Relaxed structures from a DFT study of the aqueous equilibrium [Mn(SO4)(H2O)5] + SO4²⁻ ⇌ [Mn(SO4)2(H2O)4]²⁻ + H2O; ligand, in any protonation state: sulfate

They can include metastable forms and fragments. Learned potentials proposed many of the starting structures.

A dissolved species (8 H, 1 Mn, 12 O and 2 S atoms, charge -2, sextet), relaxed in B3LYP-D4 in a continuum of water:
23
pbc="F F F"
Mn 0.015 -0.024 0.067
O -1.34 -0.714 -1.455
S -1.693 -2.152 -1.753
O -2.651 -2.202 -2.864
O -0.433 -2.869 -2.102
O -2.277 -2.747 -0.517
O 0.85 1.615 -1.05
S 1.252 2.96 -0.493
O 1.786 3.799 -1.573
O 2.28 2.731 0.562
O 0.042 3.583 0.117
O -1.434 1.485 0.885
O 1.532 0.408 1.669
O 1.459 -1.526 -0.77
O -0.921 -1.532 1.452
H -1 2.361 0.697
H -1.568 1.452 1.844
H 1.909 1.291 1.403
H 1.163 0.536 2.557
H 1.915 -2.075 -0.114
H 0.883 -2.146 -1.296
H -1.47 -2.101 0.847
H -0.297 -2.134 1.887

A dissolved species (6 H, 1 Mn, 11 O and 2 S atoms, charge -2, sextet), relaxed in B3LYP-D4 in a continuum of water:
20
pbc="F F F"
Mn -0.247 -0.042 -0.16
O 0.896 1.678 0.361
S 2.275 1.661 0.986
O 2.73 3.039 1.196
O 3.186 0.931 0.059
O 2.18 0.923 2.277
O -1.381 0.711 -1.949
S -2.715 0.751 -1.241
O -2.337 0.759 0.221
O -3.455 -0.498 -1.543
O -3.482 1.942 -1.607
O 1.557 -0.763 -1.216
O 0.167 -0.791 1.879
O -1.261 -2.027 -0.642
H 2.303 -0.234 -0.821
H 1.786 -1.697 -1.093
H 0.948 -0.254 2.185
H 0.427 -1.722 1.957
H -2.152 -1.774 -0.977
H -1.425 -2.594 0.128

A dissolved species (8 H, 1 Mn, 12 O and 2 S atoms, charge -2, sextet), relaxed in B3LYP-D4 in a continuum of water:
23
pbc="F F F"
Mn -0.095 -0.024 -0.057
O 0.497 1.944 0.588
S -0.327 3.205 0.469
O 0.401 4.326 1.075
O -0.578 3.45 -0.98
O -1.624 2.973 1.167
O 1.83 -0.646 -0.78
S 2.437 -2.023 -0.657
O 2.55 -2.344 0.795
O 3.755 -2.037 -1.303
O 1.513 -2.994 -1.31
O -0.913 -1.95 -0.883
O -2.135 0.374 0.809
O 0.498 -1.001 1.883
O -0.689 0.965 -1.98
H -0.164 -1.593 2.27
H -1.433 -2.479 -0.258
H -1.569 0.735 -2.314
H -2.317 -0.094 1.637
H 1.271 -1.578 1.638
H -0.718 1.937 -1.77
H -2.091 1.341 1.044
H -0.098 -2.487 -1.082

A dissolved species (8 H, 1 Mn, 12 O and 2 S atoms, charge -2, sextet), relaxed in B3LYP-D4 in a continuum of water:
23
pbc="F F F"
Mn 0.145 0.475 -0.02
O 1.324 -0.469 -1.551
S 2.244 -1.653 -1.359
O 1.431 -2.792 -0.854
O 2.883 -1.985 -2.639
O 3.266 -1.274 -0.339
O -1.762 0.502 -1.013
S -3.079 0.048 -0.429
O -3.346 0.872 0.787
O -4.141 0.231 -1.428
O -2.947 -1.383 -0.042
O -0.903 1.477 1.691
O 0.616 2.46 -0.953
O 2.029 0.526 1.2
O -0.363 -1.568 0.794
H -0.726 1.103 2.568
H -1.868 1.311 1.51
H 1.56 2.679 -1.016
H 0.204 3.23 -0.528
H 2.613 -0.144 0.749
H 1.936 0.222 2.116
H 0.186 -2.176 0.24
H -1.303 -1.694 0.515

A dissolved species (8 H, 1 Mn, 12 O and 2 S atoms, charge -2, sextet), relaxed in B3LYP-D4 in a continuum of water:
23
pbc="F F F"
Mn 0.15 -0.035 0.066
O 0.294 0.852 -1.891
S 1.021 0.273 -3.082
O 2.455 0.108 -2.705
O 0.427 -1.061 -3.38
O 0.882 1.18 -4.228
O -1.951 0.283 0.397
S -2.603 0.695 1.696
O -2.279 -0.339 2.72
O -2.019 2.004 2.107
O -4.054 0.804 1.502
O 0.454 1.947 1.076
O -0.237 -2.003 -0.959
O 2.363 -0.352 -0.067
O 0.189 -1.135 2.032
H -1.164 -2.282 -0.899
H -0.692 -0.918 2.442
H -0.406 2.11 1.551
H 2.674 -1.242 0.163
H 0.857 -0.82 2.66
H 2.567 -0.233 -1.035
H 1.144 1.97 1.757
H -0.073 -1.806 -1.921

A dissolved species (6 H, 1 Mn, 11 O and 2 S atoms, charge -2, sextet), relaxed in B3LYP-D4 in a continuum of water:
20
pbc="F F F"
Mn 0.118 -0.302 -0.012
O -0.388 1.484 1.022
S -1.58 2.36 0.696
O -1.569 3.538 1.57
O -2.811 1.547 0.905
O -1.478 2.754 -0.737
O 0.921 -1.741 1.527
S 1.563 -2.652 0.507
O 0.866 -2.284 -0.783
O 1.363 -4.062 0.844
O 3 -2.31 0.391
O 2.292 0.351 -0.263
O -1.999 -0.924 0.241
O -0.381 0.637 -1.963
H -0.788 1.502 -1.684
H 2.829 -0.443 -0.04
H -2.44 -1.278 -0.547
H 0.388 0.865 -2.507
H 2.575 1.041 0.357
H -2.481 -0.085 0.474

A dissolved species (8 H, 1 Mn, 12 O and 2 S atoms, charge -2, sextet), relaxed in B3LYP-D4 in a continuum of water:
23
pbc="F F F"
Mn -0.048 0.008 0.122
O -1.323 -0.703 -1.456
S -1.636 -2.145 -1.779
O -2.555 -2.201 -2.922
O -0.352 -2.834 -2.093
O -2.25 -2.764 -0.569
O 0.817 1.616 -1.022
S 1.22 2.971 -0.492
O 1.798 3.772 -1.578
O 2.212 2.76 0.602
O 0 3.625 0.064
O -1.496 1.552 0.861
O 1.372 0.51 1.795
O 1.438 -1.52 -0.595
O -1.067 -1.48 1.467
H -1.06 2.423 0.656
H -1.661 1.552 1.816
H 1.82 1.339 1.473
H 2.078 -0.141 1.926
H 1.826 -2.078 0.097
H 0.903 -2.13 -1.171
H -1.559 -2.07 0.834
H -0.474 -2.063 1.965

A dissolved species (8 H, 1 Mn, 12 O and 2 S atoms, charge -2, sextet), relaxed in B3LYP-D4 in a continuum of water:
23
pbc="F F F"
Mn 0.161 0.359 0.303
O 0.358 1.255 -1.642
S 1.147 0.697 -2.803
O 0.595 -0.644 -3.138
O 1.043 1.613 -3.946
O 2.566 0.557 -2.363
O -1.977 0.453 0.523
S -2.88 -0.684 0.943
O -2.716 -1.791 -0.037
O -2.436 -1.14 2.293
O -4.27 -0.212 0.982
O 0.308 2.406 1.212
O -0.076 -1.651 -0.697
O 2.396 0.15 0.274
O 0.18 -0.603 2.331
H -1.042 -1.839 -0.599
H 0.723 -1.403 2.406
H 0.055 2.463 2.147
H 2.735 -0.719 0.535
H -0.763 -0.897 2.46
H 2.626 0.255 -0.69
H 1.183 2.823 1.159
H 0.083 -1.449 -1.652

A dissolved species with 12 outer waters (32 H, 1 Mn, 24 O and 2 S atoms, charge -2, sextet), relaxed in B3LYP-D4 in a continuum of water:
59
pbc="F F F"
Mn -0.768 0.263 -0.207
O -0.055 2.283 0.076
S -0.73 3.57 -0.332
O 0.06 4.702 0.197
O -0.824 3.613 -1.803
O -2.093 3.582 0.273
O 1.166 -0.454 -0.809
S 1.717 -1.824 -1.02
O 2.092 -2.399 0.306
O 2.909 -1.746 -1.887
O 0.672 -2.681 -1.644
O -1.709 -1.685 -0.784
O -2.877 0.989 0.352
O -0.542 -0.429 1.873
O -1.237 0.911 -2.33
H -1.267 -0.092 2.456
H -2.42 -1.511 -1.429
H -2.177 0.685 -2.493
H -3.014 0.812 1.309
H -0.538 -1.42 1.931
H -1.172 1.892 -2.358
H -2.776 1.972 0.302
H -0.997 -2.189 -1.244
O 2.4 2.104 1.418
H 1.602 2.147 0.849
H 2.419 1.173 1.741
O -1.345 6.491 1.878
H -1.693 5.862 2.529
H -0.875 5.918 1.236
O 3.193 -5.01 0.111
H 2.789 -4.134 0.278
H 3.505 -4.928 -0.817
O -1.837 3.391 3.076
H -2.008 3.508 2.115
H -0.862 3.509 3.149
O 2.404 -1.871 -4.675
H 1.982 -2.75 -4.657
H 2.61 -1.717 -3.73
O -3.771 -0.166 -2.006
H -4.675 -0.069 -2.342
H -3.754 0.264 -1.123
O -0.101 -3.096 1.855
H -0.724 -3.592 1.303
H 0.691 -2.96 1.284
O 3.909 -4.342 -2.555
H 3.749 -3.403 -2.323
H 3.087 -4.576 -3.037
O 0.916 3.995 2.861
H 1.502 3.257 2.579
H 0.685 4.406 2.003
O -2.604 0.803 3.106
H -2.328 1.752 3.224
H -3.118 0.558 3.89
O 2.216 -0.497 2.389
H 1.242 -0.384 2.407
H 2.335 -1.152 1.668
O 1.334 -4.387 -3.691
H 0.694 -5.107 -3.795
H 1.012 -3.842 -2.935

A dissolved species with 12 outer waters (32 H, 1 Mn, 24 O and 2 S atoms, charge -2, sextet), relaxed in B3LYP-D4 in a continuum of water:
59
pbc="F F F"
Mn -0.057 0.087 -0.715
O 0.646 2.12 -0.473
S -0.144 3.382 -0.705
O 0.672 4.536 -0.27
O -0.495 3.469 -2.135
O -1.383 3.306 0.125
O 1.875 -0.604 -1.405
S 2.401 -2.003 -1.304
O 2.448 -2.385 0.141
O 3.729 -2.088 -1.908
O 1.431 -2.9 -2.014
O -0.984 -1.893 -1.151
O -2 0.694 0.304
O 0.68 -0.459 1.29
O -0.75 0.742 -2.733
H 0.037 -0.448 2.031
H -1.287 -2.348 -0.318
H -1.656 0.379 -2.901
H -1.921 0.471 1.263
H 1.171 -1.3 1.286
H -0.793 1.723 -2.753
H -1.933 1.683 0.277
H -0.251 -2.444 -1.511
O -4.461 0.181 -0.81
H -4.928 -0.493 -0.294
H -3.62 0.347 -0.319
O 0.787 -4.342 1.199
H 0.732 -4.918 0.404
H 1.39 -3.626 0.896
O 3.19 1.938 0.747
H 2.34 1.89 0.264
H 3.405 1.019 1.026
O 0.449 -1.426 -4.295
H 0.124 -0.624 -3.844
H 0.796 -1.98 -3.567
O 1.891 3.843 2.278
H 1.536 4.241 1.457
H 2.446 3.109 1.928
O -0.715 2.977 2.86
H 0.242 3.201 2.802
H -1.034 3.127 1.943
O 4.021 -0.603 1.583
H 3.799 -0.719 2.519
H 3.484 -1.281 1.113
O -2.94 -0.855 -2.89
H -2.329 -1.401 -2.349
H -3.588 -0.518 -2.23
O -1.617 -3.08 1.167
H -0.765 -3.588 1.249
H -2.31 -3.755 1.105
O -1.317 0.335 2.94
H -1.082 1.295 3.051
H -1.845 0.081 3.71
O -0.551 6.308 1.542
H -0.158 5.702 0.877
H -0.828 5.718 2.259
O 0.883 -5.511 -1.341
H 1.106 -4.6 -1.647
H 0.031 -5.711 -1.757
